First-principles data

DFT (PBEsol) gives Ta2IrAl5 [C2/m] an atomic volume of 15.6 Å^3/atom.
DFT (LDA) predicts that CsAuF4 [P4/mmm] has a ΔE<sub>f</sub> of -1.87 eV/atom.
r2SCAN+rVV10 gives 1T-ZrTe2 [P-3m1] (+3.6% shear strain between [11-20] and [1-100]) a density of states within about 0.2 eV of the Fermi energy of 0.231 states/eV per atom and a mean Fermi speed of 4.061 10⁵ m/s.
hybrid DFT (HSE06) gives Zr<sub>2</sub>GeC MAX phase (+2.25% (0001) biaxial strain, out-of-plane dimension fixed) a density of states within about 0.2 eV of the Fermi energy of 0.300 states/eV per atom, an E<sub>strained</sub> − E<sub>unstrained</sub> of 17.85 meV per atom and a direction-averaged in-plane stress σ<sub>ip</sub> (positive for tension) of 7.413 GPa.